- amorphous InGaZnO4 (cooled at 270 K/ps), O atom (bonded to 1 In, 1 Ga and 2 Zn; 3.43 Å from the defect) at interstitial H (charge +1; as a hydroxyl; nearest metals Ga at 2.4 Å, Zn at 2.4 Å, Zn at 2.6 Å, Zn at 2.9 Å and Zn at 3.2 Å): HSE06 on r²SCAN geometries (remark: such values missed their lab check; a learned potential made the glass) ¹⁷O C_Q -2.11 MHz